Calculated properties

Zr2TiSSe5 (P3m1), in the unit cell of TiPt2SSe5 by r2SCAN+rVV10 => average nearest-neighbor distance ⟨dNN⟩ 2.590 Å, mean Zr-site bond distance (CN = 6) 2.620 Å
Hf2Pt6C (Fm-3m), on the lattice of Hf2Rh6C by DFT (PBEsol) => average nearest-neighbor distance ⟨dNN⟩ 2.214 Å, Pt-site bond distance averaged over the first neighbor shell 2.046 Å
PdIr5 (P4/mmm), in the unit cell of Pt5Pd by r2SCAN meta-GGA => average nearest-neighbor distance ⟨dNN⟩ 2.733 Å, mean Ir-site bond distance (CN = 12) 2.772 Å
PdNiY2As2 (Pmc21), +1.6% strain along the [010] axis, no transverse cell relaxation by r2SCAN meta-GGA => average nearest-neighbor distance ⟨dNN⟩ 2.595 Å, d_min(Ni–first shell) 2.346 Å, longest Ni bond length in the first coordination shell 2.347 Å
PbBeMgGeAs4 (C2), in the unit cell of MgBeSnPbAs4 by HSE06 hybrid DFT => average nearest-neighbor distance ⟨dNN⟩ 2.428 Å, mean Ge-site bond distance (CN = 4) 2.508 Å
Al2Pt3Co (P4mm), in the unit cell of CoNi3Al2 by DFT (PBEsol) => average nearest-neighbor distance ⟨dNN⟩ 2.367 Å, mean Pt-site bond distance (CN = 8) 2.508 Å
CoAu5 (Cmmm), in the unit cell of Ir5Co by DFT (PBEsol) => average nearest-neighbor distance ⟨dNN⟩ 2.633 Å, mean Au-site bond distance (CN = 12) 2.677 Å
Al5Co3Ti (Imm2), in the unit cell of TiPt3Al5 by r2SCAN meta-GGA => average nearest-neighbor distance ⟨dNN⟩ 2.518 Å, mean Co-site bond distance (CN = 8) 2.572 Å
SnPbSeTe (P4mm), +3% strain along the [001] axis, no transverse cell relaxation by DFT (PBEsol) => average nearest-neighbor distance ⟨dNN⟩ 2.959 Å, d_min(Se–first shell) 2.797 Å, longest Se bond length in the first coordination shell 3.438 Å
PdHf2As4 (P-4m2), under +0.75% shear between [110] and [001] by r2SCAN meta-GGA => average nearest-neighbor distance ⟨dNN⟩ 2.612 Å, d_min(Pd–first shell) 2.465 Å, longest Pd bond length in the first coordination shell 2.469 Å
Li2IrMg (F-43m) by DFT (PBEsol) (remark: doubtful) => average nearest-neighbor distance ⟨dNN⟩ 2.667 Å
FeTa6P2 (P-62m), under +2.25% shear between [1-100] and [11-20] by r2SCAN meta-GGA => average nearest-neighbor distance ⟨dNN⟩ 2.550 Å, d_min(Fe–first shell) 2.425 Å, longest Fe bond length in the first coordination shell 2.446 Å